DFT results

When tetrakis(tert-butoxo)hafnium adsorbed on a full inhibitor layer of (dimethylamino)trimethylsilane (bound by SiMe3(NMe2) → SiC5H14N* + ½ H2; 2.0 per nm²), less one molecule per cell, on clean (110) facet of W (1.48 nm² of surface per supercell) is calculated with r²SCAN+rVV10, the shortest distance from the molecule's H to the surface's W is 2.68 Å, the height of the precursor's Hf above the undisturbed layer's top heavy atom is 2.0 Å and the net Bader charge of the adsorbed molecule is -0.14 e.